Task: estimate the r2SCAN result for a (101)-oriented YSc surface [No. 51] (top layer half a plane of Sc, then Sc).
Answer: WF 3.2 eV

Task: estimate the r2SCAN+rVV10 result for a (112)-oriented stannite Cu2HgGeTe4 surface (top layer Cu2HgGe, then Te).
Answer: WF 4.5 eV

Q: What does r2SCAN+rVV10 give for the (40-1) surface of Nb2Te3 [C2/m] (ending in Te over Nb, Te, Te and Nb)?
A: The WF is 4.8 eV.

Task: estimate the r2SCAN result for the (10-10) surface of ErNi4B [P6/mmm] (ending in NiB over 4 Ni).
Answer: WF 5.2 eV

Q: What does r2SCAN give for the (0001) surface of WCo3 [P-6m2] (ending in Co over Co and W)?
A: The WF is 4.6 eV.

Q: What does r2SCAN give for the (011) surface of Ta6Mo5Mn [Immm] (ending in half a plane of Mn over Ta)?
A: The WF is 3.9 eV.

Q: What does r2SCAN give for a (010)-oriented Fe2C surface [No. 58] (top layer Fe, then C)?
A: The WF is 3.9 eV.

Task: estimate the r2SCAN result for a (100)-oriented Li2Tm3Ge3 surface [No. 63] (top layer Li2Tm3Ge3, then Li2Tm3Ge3).
Answer: WF 3.7 eV